Calculated properties

Formula & Symmetry & Functional & Result \\
\hline
La$_{2}$Ru$_{3}$Si$_{5}$ & No. 72 & DFT-r2SCAN & number of 3p electrons per silicon atom in filled states 2.7; occupied Si 3p band center relative to the Fermi level -3.59 eV \\
Ca$_{3}$Cd$_{2}$In & No. 65 & DFT-r2SCAN & number of 4d electrons per cadmium atom in filled states 10; occupied Cd 4d band center relative to the Fermi level -8.97 eV; number of 5s electrons per indium atom in filled states 1.7; occupied In 5s band center relative to the Fermi level -5.23 eV; number of 5p electrons per indium atom in filled states 3.3; occupied In 5p band center relative to the Fermi level -1.40 eV \\
antiperovskite Pr$_{3}$InN & No. 221 & r²SCAN+rVV10 & number of 2p electrons per nitrogen atom in filled states 4.0; occupied N 2p band center relative to the Fermi level -3.08 eV \\
Tl2CaFe3F12 & C2/m & r²SCAN+U & number of 2p electrons per fluorine atom in filled states 5.7; occupied F 2p band centre relative to the VBM -5.25 eV \\
Ti$_{6}$Nb$_{3}$Au & No. 11 & DFT-r2SCAN & number of 3d electrons per titanium atom in filled states 2.9; occupied Ti 3d band center relative to the Fermi level -1.25 eV; number of 4d electrons per niobium atom in filled states 4.5; occupied Nb 4d band center relative to the Fermi level -1.54 eV; number of 5d electrons per gold atom in filled states 9.5; occupied Au 5d band center relative to the Fermi level -5.42 eV \\
FeAl(BO$_{3}$)$_{2}$ & No. 148 & r²SCAN+U & number of 3d electrons per iron atom in filled states 5.6; occupied Fe 3d band centre relative to the VBM -5.84 eV; number of 3p electrons per aluminum atom in filled states 0.7; occupied Al 3p band centre relative to the VBM -4.72 eV; number of 2p electrons per boron atom in filled states 1.0; occupied B 2p band centre relative to the VBM -4.83 eV \\
BaLa(BO$_{3}$)$_{2}$ & No. 15 & DFT-r2SCAN & number of 2p electrons per boron atom in filled states 1.0; occupied B 2p band center relative to the Fermi level -3.87 eV; number of 2p electrons per oxygen atom in filled states 4.9; occupied O 2p band center relative to the Fermi level -2.32 eV \\
Sr$_{2}$CuAu$_{4}$Ga$_{3}$ & No. 115 & DFT-r2SCAN & number of 4p electrons per gallium atom in filled states 2.6; occupied Ga 4p band center relative to the Fermi level -2.99 eV \\